| Crystal | Symmetry | System | Functional | Remark | Result |
|---|---|---|---|---|---|
| B₂CSe | R3m | neutral B antisite on the C site, 28-atom cell | r2SCAN+rVV10 | doubtful: the moment doesn't fit the electron count, so bands are partly filled on this k-mesh | calculated widest DOS gap near the Fermi level EF 0.607 eV; calculated highest occupied to lowest unoccupied eigenvalue gap 0.000 eV |
| yttrium scandium gallium nitride Y₂ScGaN₄ | R3m | - | r²SCAN | - | average volume per atom 12.5 Å³ per atom |
| Bi₃GeSbTe₇ | P3m1 | neutral O interstitial defect, 36-atom cell, from the pure elements | LDA | doubtful: it includes the strain energy of another functional's geometry | formation energy -1.11 eV |
| calcium zinc oxide CaZnO₂ | Cmmm | - | MACE-MPA-0 (machine-learned potential) | - | E_f -2.22 eV per atom |
| scandium gallium aluminum nitride ScGa₂Al₃N₆ | Cm | neutral Ga vacancy (site 1 of 2), 36-atom cell | HSEsol | - | calculated widest DOS gap near the Fermi level EF 2.285 eV; calculated highest occupied to lowest unoccupied eigenvalue gap 0.784 eV; total spin magnetic moment of the cell 3 Bohr magnetons; largest single-site spin moment (m_max) 0.539 Bohr magnetons |
| Al₃As₄In₂Sb | Cm | neutral Al antisite on the As site (site 3 of 4), 30-atom cell | PBE | doubtful | total spin magnetic moment of the cell 0.219 Bohr magnetons; largest single-site spin moment (m_max) 0.019 Bohr magnetons |
| BrIO₆Rb₂ | R3m | - | HSEsol | - | calculated widest DOS gap near the Fermi level EF 4.362 eV; calculated highest occupied to lowest unoccupied eigenvalue gap 4.362 eV |
| GeSi5N8 | Pm | neutral Si vacancy (site 3 of 5), 28-atom cell, from the pure elements | MACE-MPA-0 (machine-learned potential) | - | formation energy 10.20 eV |
| indium nitride InN | - | Ga at the In position, 1 in 18 | PBEsol | - | ΔE_sub -0.90 eV |
| intermetallic NbW₂ | I4/mmm | - | PBEsol | doubtful: it includes the strain energy of another functional's geometry | E_f -0.06 eV per atom |
| GeO₄Si | Pmn2₁ | - | PBEsol | - | cell parameter a 2.785 Å; b-axis length 8.649 Å; cell length c 4.301 Å; crystallographic density Dx 5.281 g cm⁻³; average nearest-neighbour interatomic distance 1.814 Å; closest atom–atom distance 1.792 Å |
| AsIn₃PSb | P3m1 | - | PBEsol | - | cell parameter a 4.356 Å; cell length c 10.71 Å; crystallographic density Dx 5.400 g cm⁻³; average nearest-neighbour interatomic distance 2.622 Å; closest atom–atom distance 2.557 Å |